crystal & symmetry & theory & absolute value of the nuclear quadrupole coupling constant of ruthenium [MHz] & position of the highest-frequency peak in the ruthenium NQR spectrum [MHz] & V$_{zz}$(Ga) [×10²¹ V/m²] & quadrupole asymmetry parameter for gallium & absolute value of the nuclear quadrupole coupling constant of gallium [MHz] & position of the highest-frequency peak in the gallium NQR spectrum [MHz] \\
\hline
GaPtRuTi & I-4m2, no. 119 & DFT (r2SCAN) & 52.6 & 15.8 & 0.45 & 0.00 & 1.87 & 0.936 \\